Computed values

RPBE//rev-vdW-DF2 gives the reaction Zr(CH3O)(MeCp)2* → Zr(CH3O)(MeCp)* + (MeCp)* on Si-terminated ZrSi2(021) (axes c < a < b) (remark: this method puts whole depositions too far uphill) a reaction energy (each species adsorbed separately) of -0.44 eV.
RPBE predicts that an adsorbed iron cluster of 6 atoms on clean ZrN(100) (adsorption only, no surface reaction) (remark: the same calculation in r2SCAN+rVV10 missed its lab check; its magnetic state differs between methods; the flat form isn't level) has an energy of the heaped or upright form less the flat-lying form of -0.53 eV.
HSE06 predicts that Si on La's site next to Y on La's site in hexagonal La2O3 (P-3m1) (charge 0, spin 1/2, about Cs symmetry, nucleus: O with 1 Y at 2.19 Å and 3 La at 2.35 to 2.43 Å, 2.19 Å from the atom with the most spin, mean of 2 alike) (remark: this charge is never the stable one) has a principal ¹⁷O hyperfine value (smallest in size) of 0.20 MHz, a principal ¹⁷O hyperfine value (middle in size) of 0.40 MHz, a principal ¹⁷O hyperfine value (largest in size) of -13.9 MHz and a core-polarization part of the isotropic ¹⁷O hyperfine coupling of 3.48 MHz.
r2SCAN molecular dynamics gives one impact of a neutral 25 eV Kr atom on clean (111)-oriented copper surface (projectile launched perpendicular to the surface, aimed to miss one top-layer copper atom by 0.71 Å and another by 1.90 Å, 0 K target, depths taken from the highest host atom, negative above it) (remark: one trajectory, not a mean) a gain in potential energy (at 54.4 fs) of 9.79 eV, a gain in potential energy (at 95.3 fs) of 12.89 eV, a gain in potential energy (at 175.7 fs) of 13.19 eV, a gain in potential energy (at 247.4 fs) of 7.54 eV, a gain in potential energy (at 285.3 fs) of 7.05 eV and a gain in potential energy (at 355.7 fs) of 6.12 eV.
r2SCAN ΔSCF gives a hydroxyl's O at interstitial H (charge -1; with two electrons trapped on metals) in amorphous In-Ga-Zn oxide (In:Ga:Zn = 10:1:1) (remark: a learned potential made the glass; without the cell's charged background, about 0.2 eV higher per unit of positive charge; most sites may ionize in a larger cell; some sites aren't minima in HSE06; most sites include a lasting rearrangement of the glass; most sites are probably less stable than at charge +1) a core-level O 1s binding-energy shift (relative to its element's mean in the defect-free film, mean over 30 sites) of 1.30 eV, a core-level O 1s binding-energy shift (relative to its element's mean in the defect-free film, lowest of 30 sites) of 0.45 eV, a core-level O 1s binding-energy shift (relative to its element's mean in the defect-free film, highest of 30 sites) of 2.20 eV, a core-level O 1s binding-energy shift (relative to its element's mean in the defect-free film, mean over the 7 sites where it's bonded to 2 In) of 1.02 eV, a core-level O 1s binding-energy shift (relative to its element's mean in the defect-free film, mean over the 3 sites where it's bonded to 2 In and 1 Ga) of 0.99 eV and a core-level O 1s binding-energy shift (relative to its element's mean in the defect-free film, mean over the 8 sites where it's bonded to 2 In and 1 Zn) of 1.37 eV.
RPBE//rev-vdW-DF2 gives the reaction HfH(cyclo[CCHCHCHCH])Cp(NH)Cl* → HfH(cyclo[CCHCHCHCH])Cp(NH)* + Cl* on Hf/N-terminated HfN(100) (remark: this method puts whole depositions too far uphill) a reaction energy (each species adsorbed separately) of -0.35 eV.
PBEsol on HSE06 geometries predicts that interstitial O (charge +1; spin moment 1 μB; 2.2 Å into the amorphous Al2O3 from the interface; nearest its centre are O at 0.0 Å, O at 1.3 Å and Al at 2.0 Å) in a stack of amorphous Al2O3 film on amorphous InGa3Zn2O8 (remark: atoms' shifts narrowly missed their lab check; one small model of the interface; includes a wider rearrangement of the stack) has an initial-state O 1s binding-energy shift caused by the defect (one atom 2.7 Å from the defect's centre, the lower in value of 2 sorts there) of 0.02 eV, an initial-state O 1s binding-energy shift caused by the defect (one atom 2.7 Å from the defect's centre, the higher in value of 2 sorts there) of 0.58 eV, an initial-state O 1s binding-energy shift caused by the defect (one atom 2.8 Å from the defect's centre) of 0.02 eV, an initial-state In 3d binding-energy shift caused by the defect (one atom 2.9 Å from the defect's centre) of 0.03 eV, an initial-state Al 2p binding-energy shift caused by the defect (one atom 3.1 Å from the defect's centre) of 0.32 eV and an initial-state Al 2p binding-energy shift caused by the defect (one atom 3.2 Å from the defect's centre, the lower in value of 2 sorts there) of 0.33 eV.
HSE06//r2SCAN+rVV10 gives GaN(0001), with NH2 on three in four of the top Ga atoms and NH3 on the rest, after replacing 2.9 NH2 per nm² by Cl (1.05 nm² cell) (remark: the polar slab has an unscreened field) a shift of the vacuum level from the unmodified surface (against the potential deep in the slab) of 0.74 eV.